Computed values

Calculations on Fe2PdPtTe8 (C2/m, #12) with v2-sregTM yield a net magnetization of 0.16 μ_B/atom.
With hybrid DFT (HSE06), we obtain for LiCdSeH (R-3m, #166) a V/N of 19.1 Å3/atom.
Calculations on CrIrCoSn (F-43m) with SevenNet-0 (machine-learned potential) (remark: without LO-TO splitting) yield a top zone-centre optical mode of 165 cm-1.
Calculations on ZrRu7 (Fm-3m) with DFT (PBEsol) yield a ν_VRH of 0.279, a speed of sound (longitudinal, polycrystalline) of 6.502 km s⁻¹, a vt (polycrystal) of 3.597 km s⁻¹ and a θD from the mean sound velocity of 493.9 K.
With DFT (PBEsol), we obtain for IrGa2O6 (Pnnm, #58) (uniaxial strain ∥ [100]: +1%) a theoretical E_gap of 0.00 eV.
With hybrid DFT (HSE06), we obtain for ZnInPS (R3m, #160) a V/N of 23.1 Å3/atom.
With SevenNet-l3i5 (machine-learned potential), we obtain for Ba4GeTeIBr (Imma, #74) (Imma atomic arrangement with 100% mixed pairs) a vt (polycrystal) of 1.446 km s⁻¹ and a θD from the mean sound velocity of 136.7 K.
Calculations on Sn4Ge4SeSTe6 (Pm, #6) with PBE0 yield a theoretical min. direct gap of 1.231 eV.
With r2SCAN+D3(BJ), we obtain for AlSeCl (Pmmn, #59) (at a pressure of 0.5 GPa) a V/N of 21.0 Å3/atom.
Calculations on CrAs2Se6 (R3) (+2.4% biaxial strain in the (0001) plane) with r2SCAN+rVV10 yield a density of states N(E) averaged over approximately EF ± 0.2 eV of 0.552 states/eV per atom, a spin polarisation near the Fermi level of 81.80 %, a largest local spin magnetic moment μ_spin of 2.912 μB, a strain energy of 5.675 meV/atom and an average in-plane stress (tensile positive) of 1.522 GPa.
Calculations on V3Sb2 (R-3m, #166) with DFT (PBEsol) yield a V/N of 17.3 Å3/atom.
Calculations on HfRhPb (Pnma, #62) with r2SCAN+rVV10 yield a formation energy from the elements of -0.38 eV/atom.